Calculated properties

With r2SCAN, we obtain for manganese substituting for silicon at the Σ5 (210)[001] symmetric tilt grain boundary in fluorite NiSi2 (replacing Si at the most open boundary site, coverage of one solute atom per 1.30 nm²) (remark: not checked against measurements) a segregation energy relative to a substitutional site in bulk NiSi2 (negative = favorable segregation) of 0.37 eV.